formula & symmetry & case & theory & remark & energy per atom referenced to the P3m1-ordered phase with 13% unlike pairs [meV per atom] \\
\hline
WSSe & P3m1 & P3m1 order with 20% unlike pairs & GFN1-xTB (tight binding) & doubtful: it relaxed to a cell whose proportions differ from the given one's by over 8% & 10.74 \\